We ran r2SCAN on S at the Cu(111)/B1-TaN(111) CSL interface (Ta termination) (one solute atom per 0.72 nm², matched at 13:9 surface cells, rotated by 13.9°, TaN strained by -2.3% and -2.3%) (remark: not checked against measurements; an idealized interface, with no sites tried inside the TaN; the partner has distorted; the conductor would break within itself first) and found that its free-surface segregation energy from a substitutional site in bulk Cu (negative if bound) (solute on the TaN fracture surface) is -4.70 eV.

When *SiIN(CH$_3$)$_2$ → *SiN(CH$_3$)$_2$ + *I on t-WSi$_2$(112) (tetragonal phase, Si-terminated) is calculated with optB88-vdW//rev-vdW-DF2 (remark: not checked against measurements), the reaction energy (each species adsorbed separately) is -0.15 eV.